{"compound": "tetragonal MgRuSb", "space_group": "P4/nmm, no. 129", "method": "r²SCAN", "colour CIELAB (L*)": 68, "colour CIELAB (a*)": 5, "colour CIELAB (b*)": 0.00, "colour CIELAB (C*)": 5}